{"compound": "(2×1) reconstruction of clean Si(001)", "system": "band of the Si-P stretch of PH2 bonded to Si (mixed with the motion of the slab's own bonds; one mode per cell) at the reacting site after the step PH3(g) → PH2* + H* (at the two atoms of one dimer (bare Si and bare Si)), 2.4 nm² cell", "method": "r²SCAN+rVV10", "remark": "not checked against measurements; this method's intensities are noisy on Si and Ge, and weak ones by twofold or more; the product may have lower forms", "per-cell infrared absorption intensity for light polarized normal to the surface [km/mol]": 2.1}
{"compound": "β-Si3N4(10-10) with 4.5 NH2 and 4.5 NH per nm²", "system": "band of the Si-N stretch of NH2 bonded to Si (mixed with the motion of the slab's own bonds; 3 modes per cell), 1.3 nm² cell", "method": "HSE06-D3(BJ)", "remark": "not checked against measurements", "per-cell infrared absorption intensity for light polarized normal to the surface [km/mol]": 230}
{"compound": "amorphous SiO2 surface model (OH coverage = 4.1 nm⁻²)", "system": "band of the O-H stretch of weakly hydrogen-bonded OH bonded to Si (one mode per cell) at the reacting site after the step O-H* + SiH2I2 → O-SiH2I* + HI, 1.5 nm² cell", "method": "r²SCAN+rVV10", "remark": "not checked against measurements; one small patch, and a learned potential made the glass; the product may have lower forms", "per-cell infrared absorption intensity for light polarized normal to the surface [km/mol]": 10}
{"compound": "clean Si0.5Ge0.5(001)-2×1", "system": "band of the antisymmetric As-H stretch of AsH2 bonded to Si (one mode per cell) at the reacting site after the step AsH3(g) → AsH2* + H* (at the two atoms of one dimer (bare Si and bare Si)), 2.5 nm² cell", "method": "r²SCAN+rVV10", "remark": "not checked against measurements; this method's intensities are noisy on Si and Ge, and weak ones by twofold or more; the product may have lower forms", "per-cell infrared absorption intensity for light polarized normal to the surface [km/mol]": 4.3}
{"compound": "(2×1) reconstruction of clean Ge(001)", "system": "band of the rock of SiH3 bonded to Si (2 modes per cell) at the reacting site after the step Si2H6(g) → Si2H5* + H* (at neighbouring atoms of two dimers in one row (bare Ge and bare Ge)), 2.6 nm² cell", "method": "PBEsol", "remark": "not checked against measurements; the product may have lower forms; rough, from few k-points", "IR band intensity per simulation cell (sum over both field directions parallel to the surface) [km/mol]": 110}
{"compound": "amorphous Ta2O5 surface model (OH coverage = 4.7 nm⁻²)", "system": "band of the Ta-O stretch of OH bonded to Ta (mixed with the bend of OH bonded to Ta; the lower in wavenumber of 2 such; one mode per cell), 1.3 nm² cell", "method": "r²SCAN+rVV10", "remark": "not checked against measurements; one small patch, and a learned potential made the glass; less sure, as it couples to atoms that were held", "per-cell infrared absorption intensity for light polarized normal to the surface [km/mol]": 30}
{"compound": "otherwise H-covered Si0.25Ge0.75(001)-2×1", "system": "band of the Si-Si stretch of SiH3 bonded to Si (mixed with the motion of the slab's own bonds; 2 modes per cell) at the reacting site after the step Si2H6(g) → SiH3* + SiH3* (at the two atoms of one dimer (bare Si and bare Si)), 2.5 nm² cell", "method": "rev-vdW-DF2", "remark": "not checked against measurements; the product may have lower forms", "per-cell infrared absorption intensity for light polarized normal to the surface [km/mol]": 0.0}
{"compound": "hydroxylated β-Ga2O3(010) surface with 5.8 terminal and 5.8 bridging OH groups per nm²", "system": "band of the Ga-O stretch of OH bonded to Ga (the highest in wavenumber of 3 such; 4 modes per cell), 1.4 nm² cell", "method": "rev-vdW-DF2", "remark": "not checked against measurements", "per-cell infrared absorption intensity for light polarized normal to the surface [km/mol]": 67}
{"compound": "hydroxylated α-Al2O3(0001), with 15.3 bridging OH per nm²", "system": "band of the bend of OH bonded to two Al (mixed with the bend of OH bonded to two Al and Hf; the 2nd highest in wavenumber of 4 such; 2 modes per cell) at the reacting site after the step O-H* + O-HfCl3* → (O)2HfCl2* + HCl (earlier: HfCl4 binds at O-H and loses Cl as HCl), 1.4 nm² cell", "method": "rev-vdW-DF2", "remark": "not checked against measurements; the product may have lower forms", "per-cell infrared absorption intensity for light polarized normal to the surface [km/mol]": 33}
{"compound": "clean Cu(111) surface", "system": "band of the rock of CH3 bonded to C (mixed with the C-C stretch of CH3 bonded to C; one mode per cell) at the reacting site after the step EtSH → SEt* + H* (EtSH dissociates at a bond to H), 0.9 nm² cell", "method": "r²SCAN+rVV10", "remark": "not checked against measurements; the product may have lower forms", "per-cell infrared absorption intensity for light polarized normal to the surface [km/mol]": 4.7}
{"compound": "zinc-blende ZnS(110) with 1 ML of H2S (one per surface Zn), one-third dissociated into SH and H", "system": "band of the S-H stretch of SH2 bonded to Zn (mixed with the S-H stretch of SH bonded to Zn; the highest in wavenumber of 6 such; one mode per cell), 1.2 nm² cell", "method": "PBEsol", "remark": "not checked against measurements; rough, from few k-points", "IR band intensity per simulation cell (sum over both field directions parallel to the surface) [km/mol]": 16}
{"compound": "HfO2(-111) (monoclinic, hydroxylated, terminal OH 2.3/nm², bridging OH 2.3/nm²)", "system": "band of the bend of OH bonded to two Hf (the 3rd highest in wavenumber of 5 such; one mode per cell) at the reacting site after the step (O)2HfCl2* + H2O → (O)2HfCl(OH)* + HCl (earlier: HfCl4 binds at O-H and loses Cl as HCl, then the grafted group loses Cl as HCl to another O-H), 1.3 nm² cell", "method": "rev-vdW-DF2", "remark": "not checked against measurements; the product may have lower forms", "per-cell infrared absorption intensity for light polarized normal to the surface [km/mol]": 1.1}
{"compound": "bare Ru(0001)", "system": "band of the symmetric Ru-F stretch of F bonded to three Ru (one mode per cell) at the reacting site after the step MoF6 → MoF5* + F*, 1.0 nm² cell", "method": "r²SCAN+rVV10", "remark": "not checked against measurements; the product may have lower forms", "per-cell infrared absorption intensity for light polarized normal to the surface [km/mol]": 5.3}
{"compound": "amorphous Si2N2O with 1.7 NH2, 3.4 OH and 3.4 NH per nm²", "system": "band of the Si-O stretch of OH bonded to Si (the lower in wavenumber of 2 such; 2 modes per cell), 1.2 nm² cell", "method": "PBEsol", "remark": "not checked against measurements; one small patch, and a learned potential made the glass", "per-cell infrared absorption intensity for light polarized normal to the surface [km/mol]": 2.3}
{"compound": "clean Si0.75Ge0.25(001)-2×1", "system": "band of the symmetric Ge-H stretch of GeH3 bonded to Si (one mode per cell) at the reacting site after the step GeH4(g) → GeH3* + H* (at the two atoms of one dimer (bare Si and bare Si)), 2.4 nm² cell", "method": "rev-vdW-DF2", "remark": "not checked against measurements; the product may have lower forms", "per-cell infrared absorption intensity for light polarized normal to the surface [km/mol]": 7.1}
{"compound": "AlN(10-10), with one NH2 on each top Al and one H on each top N", "system": "band of the Al-N stretch of NH2 bonded to Al (mixed with the motion of the slab's own bonds; one mode per cell) at the reacting site after the step N-H* + Hf(NMe2)4 → N-Hf(NMe2)3* + HNMe2, 0.9 nm² cell", "method": "PBEsol", "remark": "not checked against measurements; the product may have lower forms", "per-cell infrared absorption intensity for light polarized normal to the surface [km/mol]": 13}